Within transition-state theory on r2SCAN+rVV10, the etch step Cl2(g) → Cl (on a further Si) + Cl (on a further Si), with the surface's Si-Si parted (the first reaction of Cl2 near the C-Si back bond of (*Si)2CCl2; once the site has reacted with 1 Cl2; C in place of the reacting Si atom) on Si(100)-2×1 with the dangling bond of every dimer atom saturated by one Cl (periodic slab with a lateral area of 1.18 nm²) (remark: this method missed its lab check on barriers; another bond may react more easily; includes the strain of a crowded layer) is found to have a log10(r/s⁻¹) for barrier crossing per vacant site from the gas at 1 Torr and 25 °C of -6.4, a log10(r/s⁻¹) for barrier crossing per vacant site from the gas at 1 Torr and 250 °C of -2.7, a log10(r/s⁻¹) for barrier crossing per vacant site from the gas at 1 Torr and 600 °C of -0.6, a log10 k (k in s⁻¹, reaction from the adsorbed state, 25 °C) of -0.2 and a log10 k (k in s⁻¹, reaction from the adsorbed state, 250 °C) of 4.8. The reaction O-HfI3* + H2S → O-HfI2(SH)* + HI (co-reactant's ligand exchange; following O-H* + HfI4 → O-HfI3* + HI; the grafted Hf is bonded to one O and one OH of the surface) on SiO<sub>2</sub>(101) surface (α-cristobalite) bearing 4.9 OH/nm² as single silanols (1.63 nm² slab cell) was studied in transition-state theory on RPBE//r2SCAN+rVV10 (remark: r2SCAN+rVV10 missed its lab check on barriers; the products lie above the transition state), where its log10(rate/s⁻¹) per free site from the gas at 1 Torr, 100 °C equals -9.7, its log10(rate/s⁻¹) per free site from the gas at 1 Torr, 200 °C equals -7.4, its log10(rate/s⁻¹) per free site from the gas at 1 Torr, 300 °C equals -5.9, its log10(rate/s⁻¹) per free site from the gas at 1 Torr, 400 °C equals -4.8, its log10 of the surface reaction rate constant in s⁻¹, starting from the adsorbed state, at 100 °C equals -1.4 and its log10 of the surface reaction rate constant in s⁻¹, starting from the adsorbed state, at 200 °C equals 1.3.